compound & space group & case & experimental value & theory & remark & result \\
\hline
Ru2CoNi2Al3 & No. 160 & +2% uniaxial deformation along [1-100] & - & HSEsol & doubtful: the cells may be in different spin or electronic states, so their differences needn't come from the stated change & density of states within about 0.2 eV of the Fermi level 0.260 states/eV per atom; spin polarisation near the Fermi level -12.22 %; largest spin moment on one atom 2.347 μB \\
InAl4N4As & I-4 & - & - & PET-OMAD-S+D3(BJ) (machine-learned potential) & without LO-TO splitting & top optical phonon 673 cm⁻¹ \\
Mg2GeO4 & No. 122 & - & Mg2GeO4 (olivine, Pnma): density = 4.018 g/cm³ (298 K) & HSE06 hybrid DFT & - & lattice constant a 7.101 Å; lattice constant c 6.728 Å; density 3.627 g/cm³; mean distance to the nearest neighbour 1.815 Å; shortest distance from Ge to its first shell of neighbours 1.755 Å; longest distance from Ge to its first shell of neighbours 1.755 Å \\
CoPt12Pd3 & No. 123 & - & - & r2SCAN meta-GGA & - & theoretical band gap 0.0 eV \\
Pb3ZnSe2Te2 & No. 25 & - & - & PET-OMAD-S (machine-learned potential) & - & bulk modulus 34 GPa \\
Pt3Ni4Sn & No. 12 & - & - & optPBE-vdW & - & density of states within about 0.2 eV of the Fermi level 1.321 states/eV per atom \\
GaBAl3O8 & Cm & - & - & DFT (PBEsol) & - & energy of formation -2.5 eV per atom \\
Ru3Ni & Pmm2 & -1.5% biaxial strain in the (001) plane & - & r2SCAN meta-GGA & - & longest distance from Ni to its first shell of neighbours 2.680 Å; strain normal to the (001) plane 1.274 % \\
TiMn & No. 129 & - & - & BEEF-vdW & doubtful: it relaxed to a cell whose proportions differ from the given one's by over 8%; without LO-TO splitting & top optical phonon 296 cm⁻¹ \\
TlHgF3 & Pm-3m & - & - & mBJ+SOC & - & mean electron mass 0.87 electron masses \\
CaSn4Se5 & No. 166 & - & - & r2SCAN meta-GGA & doubtful: the gap is so narrow that the bands may be crossed or inverted & theoretical smallest direct gap 0.128 eV \\
CsKSn2As2 & No. 156 & - & - & WC & - & mean electron mass 0.24 electron masses \\
PbLa2ZrO6 & No. 155 & - & - & r2SCAN+rVV10 & - & hole mass (harmonic mean over directions) 2.086 m_e \\
RbTlCu4Cl4I2 & Pm & - & - & DFT-LDA & doubtful: it includes the strain energy of another functional's geometry & energy of formation -0.8 eV per atom \\
Fe3Al & No. 225 & +1% (111) biaxial strain & - & PBEsol+DMFT & - & largest lasting moment of a d shell in the paramagnet 2.230 μB; largest instantaneous moment of a d shell 2.553 μB \\
SnGe2SiS8 & No. 81 & - & - & r2SCAN meta-GGA & - & energy of formation -0.5 eV per atom \\
MnPdNi4 & No. 216 & all spins aligned parallel & - & DFT (PBEsol) & - & volume 12 Å³ per atom \\
CoPdNi4 & No. 12 & +1.5% uniaxial deformation along [100] & - & PET-OMat-S (machine-learned potential) & - & energy relative to the unstrained cell 1.158 meV/atom; uniaxial stress, positive in tension 2.162 GPa \\
P2O5 & No. 194 & - & - & r2SCAN+D3(BJ) & doubtful & hole mass (harmonic mean over directions) 1.959 m_e \\
MoPd & No. 221 & - & - & MEAM (force field) & - & energy relative to the Pmma structure 3.45 meV/atom \\
Ta2GaC MAX phase & P63/mmc & - & - & r2SCAN+rVV10 & - & density of states within about 0.2 eV of the Fermi level 0.357 states/eV per atom \\
LiBiO3 & R3c & - & - & DFT-LDA & - & mean electron mass 0.49 electron masses \\
Pb2HfTiO6 & P4/mmm & - & - & mBJ & - & hole mass (harmonic mean over directions) 0.549 m_e \\
Ag2InBS4 & I-4 & - & - & HSE06 hybrid DFT & - & theoretical band gap 2.2 eV \\